First-principles data

## ordered Sc₀.₁₂₅Al₀.₈₇₅N (Cm), Sn on the Al site (Sn_Al), an ordered alloy, on the 2a site with 4 N neighbours at a mean 1.91 Å, with the pure elements as reservoirs
HSE06 hybrid DFT results
remark: not checked against measurements
defect formation energy E^f for a mid-gap Fermi level: 3.86 eV
equilibrium charge state for a mid-gap Fermi level: 1 e
defect formation energy ΔHD,q (q = +1, EF = EV): 1.17 eV
defect formation energy ΔHD,q (q = -1, EF = EV): 9.52 eV
defect formation energy ΔHD,q (q = -2, EF = EV): 14.72 eV

## c-silicon, substitutional O (O_Si), with the pure elements as reservoirs
HSE06 hybrid DFT results
remark: not checked against measurements
defect formation energy E^f for a mid-gap Fermi level: -0.10 eV
equilibrium charge state for a mid-gap Fermi level: 0.00 e
defect formation energy ΔHD,q (q = 0, EF = EV): -0.10 eV
defect formation energy ΔHD,q (q = -1, EF = EV): 0.72 eV

## rhombohedral antimony telluride (R-3m), La on the Sb site (La_Sb), with the pure elements as reservoirs
rev-vdW-DF2 with HSE06 band edges results
remark: an unsure finite-size correction; not checked against measurements
defect formation energy E^f for a mid-gap Fermi level: -3.06 eV
equilibrium charge state for a mid-gap Fermi level: 0.00 e

## ferroelectric orthorhombic hafnium oxide, Sc on the Hf site (Sc_Hf), with the pure elements as reservoirs
r²SCAN with HSE06 band edges results
remark: not checked against measurements
defect formation energy E^f for a mid-gap Fermi level: 0.62 eV
equilibrium charge state for a mid-gap Fermi level: -1 e

## ordered Hf₀.₅Zr₀.₅O₂ (P-1), B on the Zr site (B_Zr), an ordered alloy, with the pure elements as reservoirs
r²SCAN with HSE06 band edges results
remark: not checked against measurements
defect formation energy E^f for a mid-gap Fermi level: 5.59 eV
equilibrium charge state for a mid-gap Fermi level: -1 e

## alpha-SnO (P4/nmm), Rh on Sn's site, with the pure elements as reservoirs
r²SCAN+rVV10 with HSE06 band edges results
remark: an unsure finite-size correction; not checked against measurements
defect formation energy E^f for a mid-gap Fermi level: 2.87 eV
equilibrium charge state for a mid-gap Fermi level: 0.00 e

## cubic boron arsenide, Sb on the B site (Sb_B), with the pure elements as reservoirs
HSE06 hybrid DFT results
remark: not checked against measurements
defect formation energy E^f for a mid-gap Fermi level: 5.33 eV
equilibrium charge state for a mid-gap Fermi level: 2 e
defect formation energy ΔHD,q (q = +2, EF = EV): 3.51 eV
defect formation energy ΔHD,q (q = +1, EF = EV): 4.49 eV
defect formation energy ΔHD,q (q = 0, EF = EV): 5.91 eV

## tetragonal lead titanate (P4mm), W on the Pb site (W_Pb), with the pure elements as reservoirs
rev-vdW-DF2 with HSE06 band edges results
remark: not checked against measurements
defect formation energy E^f for a mid-gap Fermi level: 0.71 eV
equilibrium charge state for a mid-gap Fermi level: 3 e